Computed values

At the transition-state theory on r2SCAN+rVV10 level, the reaction Hf(MeCp)2Me(OMe) → C14H19HfO* + H* (by C-H scission; Hf(MeCp)2Me(OMe) = methoxo(methyl)bis(methylcyclopentadienyl)hafnium) at a full inhibitor layer of bis(dimethylamino)dimethylsilane (bound by SiMe2(NMe2)2 → SiC6H17N2* + ½ H2; 1.9 per nm²), less one molecule per cell, on clean Ru(0001) (1.57 nm² cell, gas at 10 Pa) (remark: not checked against measurements; assumes that the H is carried off; with estimated vibrations) shows a lg(r_net / s⁻¹) per site, competing pathways excluded, T = 150 °C of 4.1, a lg(r_net / s⁻¹) per site, competing pathways excluded, T = 250 °C of 4.1 and a lg(r_net / s⁻¹) per site, competing pathways excluded, T = 350 °C of 3.8.

At the PBE0-D3(BJ)/SMD//B3LYP-D4 level, the aqueous cleavage of the Si-N bond of Si(NH2)2(OH)-NHSiH3 (a cluster model of silicon nitride) by acetic acid (3 further explicit waters, etchant at 1 mol/L, associative path) (remark: this method missed its lab check) shows a Gibbs energy change from the isolated reactants to the fourth transition state (silicon–oxygen bond formation) at 25 °C of 6.2 kJ/mol, a free energy of the adduct INT4 relative to the isolated reactants at 25 °C of -20.5 kJ/mol, a relative Gibbs energy of TS5 (H transfer, 25 °C, separated reactants = 0) of 10.2 kJ/mol, a Gibbs free energy at 25 °C of adduct intermediate Int5 referenced to the infinitely separated reactants of 9.7 kJ/mol, a Gibbs energy of the sixth transition state relative to the separated reactants (H transfer, 25 °C) of 13.5 kJ/mol and a relative Gibbs energy of adduct IM6 at 25 °C (separated reactants = 0) of 10.4 kJ/mol.